Computed values

crystal	space group	case	theory	net magnetization [Bohr magnetons per atom]
TiMnIr6	P-6m2	-	LDA	0.11
Cr3AlN2	P63/mmc	on the lattice of Ti3AlN2	LDA	0.85
MnPtSe3S	Pm, no. 6	spins up-up-down	LDA	0.14
FeCo3Pd	P-1, no. 2	-	GGA-PBEsol	1.58
W3VSe8	P-6m2, no. 187	+1.6% biaxial strain in the (10-10) plane, other dimensions held	HSE06+D3(BJ)	0.08
MnCo2InN	P4/mmm, no. 123	-1.6% uniaxial strain along [001]	GGA-PBEsol	0.57
Mn6CAs2	P-31m, no. 162	at 10 GPa	GGA-PBEsol	0.09
Ni4In	Imma, no. 74	-	TASK	0.32